Calculated properties

When a surface Al atom (bonded to 4 O, and to N of the adsorbate; 1.7 Å below the adsorbate-free surface's top heavy atom) beside intact adsorbed Zr(NEtMe)4 on OH-terminated amorphous Al$_{2}$O$_{3}$ (7.2 OH nm⁻²) (at a coverage of 0.45/nm²) is calculated with PBEsol ΔSCF on r²SCAN+rVV10 geometries (remark: its lab check passed, but had no case like this; one small patch, and a learned potential made the glass; the surface is metastable, as it has a lower form; at best metastable, as a reacted form is lower; a bond of the surface opens), the XPS chemical shift of Al 2p3/2 from the substrate component is 0.32 eV.